Simulation summary

TPSS predicts that Al2AsSb [R3m] has a volume of 26 Å³ per atom.